DFT results

With HSE06, we obtain for Ca3AlSb3 [Cmce] a theoretical electronic band gap of 0.94 eV. Experimentally, Ca3AlSb3 (Pnma) has a band gap of 0.65 eV.

With r²SCAN, we obtain for RhSbO4 [Imma] a volume of 13.7 Å^3/atom.

With r²SCAN, we obtain for FeNiIrZn [I-4m2] a first-neighbor distance r(Fe–Ir) of 2.55 Å, a first-neighbor distance r(Fe–Ni) of 2.55 Å and a first-neighbor distance r(Ni–Zn) of 2.55 Å.

Calculations on YSc2MgIn4 [R-3m] with r²SCAN yield an EFG Vzz (Mg) of 0.26 ×10²¹ V/m², a Mg quadrupolar asymmetry parameter ηQ of 0.00, a magnitude of the Mg quadrupole coupling constant of 1.23 MHz and a highest-frequency Mg NQR line of 0.370 MHz.

With r²SCAN, we obtain for MnRhAs2 [P-3m1] an average interband contribution to Im(ε) in the 800–2500 nm range of 30.

Calculations on Y2PtSn [P2_1/m] with r²SCAN yield a bulk modulus K of 82 GPa.

Calculations on Ni2GeSi [Pmn21] with r²SCAN yield a ρ × λ (worst axis) of 15.3 ×10⁻¹⁶ Ω m².

With r²SCAN, we obtain for BaLa4 [I4/mmm] a ρ × λ (worst axis) of 110 ×10⁻¹⁶ Ω m².

Calculations on Na6Cl5F [C2/m] with r²SCAN shifted to the HSE06 gap yield a refractive index n (λ → ∞) of 1.56, an optical dielectric constant of 2.43, a refractive index at a wavelength of 589 nm of 1.57, a long-wavelength birefringence of 0.000, a birefringence at 589 nm of 0.000 and a Vd of 51.

With r²SCAN, we obtain for Ti5Ga4 [P63/mcm] a θCW of 237 K.

With r²SCAN, we obtain for La9Rh4Ir2 [P-3c1] an average QTAIM atomic volume of La of 27.8 Å^3, an average QTAIM atomic volume of Rh of 31.8 Å^3 and an average QTAIM atomic volume of Ir of 33.8 Å^3.

With r²SCAN, we obtain for SrCaInSn [F-43m] an interband imaginary permittivity ε″ at 3 eV of 7.6 and an interband imaginary permittivity ε″ at 5 eV of 4.8.

Calculations on ScTi2N3 [Immm] with r²SCAN yield an interband imaginary permittivity ε″ at 0.5 eV of 22, an interband imaginary permittivity ε″ at 0.75 eV of 32, an interband imaginary permittivity ε″ at 1 eV of 7.8, an interband imaginary permittivity ε″ at 1.25 eV of 3.5, an interband imaginary permittivity ε″ at 1.5 eV of 2.1 and an interband imaginary permittivity ε″ at 2 eV of 1.2.

Calculations on Na2TlVCl6 [P1] with r²SCAN+U+rVV10 shifted to the HSE06 gap yield a theoretical onset energy in excess of the band gap Eg of 0.11 eV, a direct absorption onset at α = 10 μm⁻¹ of 4.37 eV, an absorption coefficient at 589 nm from direct transitions of 0.00 per μm and a maximum theoretical PV efficiency for a 0.5-micrometer-thick absorber (direct absorption only) of 6.6 %.

With r²SCAN, we obtain for LaYInAl [F-43m] an absorption cross section per unit volume of a small sphere in water from 400 to 700 nm of 14 μm²/μm³ and an absorption cross section per unit volume of a small sphere in water from 700 to 1350 nm of 3.2 μm²/μm³.

With r²SCAN, we obtain for Th2N2Te [I4/mmm] an EFG Vzz (Th) of 34.8 ×10²¹ V/m², a Th quadrupolar asymmetry parameter ηQ of 0.00, a magnitude of the Th quadrupole coupling constant of 2619 MHz, a highest-frequency Th NQR line of 786 MHz, an EFG Vzz (N) of 0.70 ×10²¹ V/m² and a N quadrupolar asymmetry parameter ηQ of 0.00.

With r²SCAN, we obtain for GdFe6Ga6 [Immm] a number of electrons in occupied 4s states per Ga atom of 1.2, a mean energy of the filled gallium 4s states measured from the Fermi level of -6.59 eV, a number of electrons in occupied 4p states per Ga atom of 2.3 and a mean energy of the filled gallium 4p states measured from the Fermi level of -3.49 eV.

Calculations on Fr5Rb3H8 [R-3m] with r²SCAN+rVV10 yield a number of electrons in occupied 4p states per Rb atom of 6.0, a band center ε_4p − E_VBM of occupied Rb states of -10.93 eV, a number of electrons in occupied 1s states per H atom of 1.6 and a band center ε_1s − E_VBM of occupied H states of -0.75 eV.

With r²SCAN, we obtain for NdCo2P2 [I4/mmm] a number of electrons in occupied 5d states per Nd atom of 2.4, a number of electrons in occupied 3d states per Co atom of 7.9, a mean energy of the filled cobalt 3d states measured from the Fermi level of -2.35 eV, a number of electrons in occupied 3p states per P atom of 3.6 and a mean energy of the filled phosphorus 3p states measured from the Fermi level of -4.87 eV.

With r²SCAN, we obtain for ScPtGaGe [Cmc2_1] a volume of 16.9 Å^3/atom.

With r²SCAN+rVV10, we obtain for Cs2RaI4 [C2/m] an average Bader charge of Cs of 0.82 e, an average Bader charge of Ra of 1.53 e and an average Bader charge of I of -0.80 e.

With r²SCAN, we obtain for FePdPtAg [P4mm] a number of electrons in occupied 3d states per Fe atom of 6.4, a mean energy of the filled iron 3d states measured from the Fermi level of -3.93 eV, a number of electrons in occupied 4d states per Pd atom of 9.4, a mean energy of the filled palladium 4d states measured from the Fermi level of -2.95 eV, a number of electrons in occupied 5d states per Pt atom of 9.1 and a mean energy of the filled platinum 5d states measured from the Fermi level of -3.33 eV.

With r²SCAN, we obtain for TiV2Si6 [C222] a Ti 3d partial density of states at the Fermi level per eV per Ti atom of 0.55, a V 3d partial density of states at the Fermi level per eV per V atom of 0.86 and a Si 3p partial density of states at the Fermi level per eV per Si atom of 0.072.

With r²SCAN, we obtain for ScSbO4 [Cmmm] an average Bader charge of Sc of 2.15 e, an average Bader charge of Sb of 3.08 e and an average Bader charge of O of -1.31 e.